Calculated properties

Within DFT-PBE, hexagonal tungsten vanadium sulfide (WVS₄) (No. 187) (remark: doubtful: it includes the strain energy of another functional's geometry) is found to have an energy of formation of -0.83 eV/atom.
The C(N) defect (4-fold site) in monoclinic TiGeN₂O (No. 8) (8.33% C) was studied in HSEsol, where its theoretical widest gap near the Fermi level equals 1.602 eV, its theoretical gap between filled and empty levels equals 1.580 eV, its net spin moment of the cell equals 1 μB and its largest spin moment on one atom equals 0.346 μB.
Within DFT-PBEsol, the Liᵢ⁰ defect in rhombohedral nickel oxide (NiO) (No. 166) (28-atom cell, O-rich) is found to have a defect formation energy of 1.62 eV.
Within DFT-PBEsol, orthorhombic Sr-Ga-Al compound SrGa₂Al₂(010) surface (No. 44) (4.5 Å film) is found to have a density of states within about 0.2 eV of the Fermi level of 0.601 states/eV per atom.
The Pb(Sn) defect in trigonal tin phosphide (SnP) (No. 164) (1 in 18) was studied in rev-vdW-DF2, where its density of states within about 0.4 eV of the Fermi level equals 0.212 states/eV per atom.
Within DFT-PBEsol, the (110) surface of YCu (Pm-3m) (4.8 Å film) is found to have a density of states within about 0.2 eV of the Fermi level of 1.155 states/eV per atom.
Within DFT-PBEsol, a neutral B interstitial in delta-WN (P-6m2) (36-atom cell) is found to have a largest shift of a host atom of 0.783 Å.
orthorhombic Sn₂GeSi (No. 25) was studied in PET-MAD-S 1.6 (machine-learned potential), where its shear modulus (Hill average) equals 28.71 GPa, its Young's modulus (Hill average) equals 73.06 GPa, its Poisson's ratio (Hill average) equals 0.272 and its Vickers hardness (empirical estimate) equals 4.335 GPa.
The Ga(Hg) defect in tetragonal cadmium mercury zinc telluride (Cd₂HgZnTe₄) (No. 82) (1 in 4) was studied in DFT-PBE, where its lattice constant a equals 6.525 Å, its lattice constant c equals 12.99 Å, its mean distance from the doped site to its 4 nearest neighbours equals 2.817 Å and its change in volume per atom equals -0.007 %.
Within DFT-PBE, the Cuᵢ⁰ defect in tetragonal SiGe (No. 119) (30-atom cell) is found to have a largest shift of a host atom of 0.081 Å.
Within DFT-PBEsol, the Zr(Ti) defect in monoclinic TiSiO₄ (No. 5) (1 in 6) is found to have a substitution energy of -0.36 eV.
A (11-20) film of mercury zinc sulfide (Hg₂Zn₃S₅) (about 8 Å thick (on the ordered crystal's own axes), with Te for the outermost S) was studied in PBE0@PBE, where its ionization energy equals 6.48 eV.
Within DFT-PBEsol, monoclinic scandium indium aluminum nitride (Sc₃In₂AlN₆) (No. 12) is found to have a mean electron mass of 0.52 m_e.
O substituting for Si in diamond cubic Si (Fd-3m) (1 in 54) was studied in DFT-r2SCAN (remark: doubtful), where its net spin moment of the cell equals 0.250 μB and its largest spin moment on one atom equals 0.093 μB.
The V(Sb)⁰ defect (next to 1 Al and 3 Ga) in orthorhombic gallium aluminum antimonide (Ga₂Al₃Sb₅) (No. 44) (30-atom cell) was studied in DFT-r2SCAN, where its mean outward shift of the defect site's first shell of neighbours equals -0.321 Å and its largest shift of a host atom equals 0.822 Å.
In3GaTe2Se2 (Cm) was studied in DFT-HSE06, where its theoretical band gap equals 0.84 eV.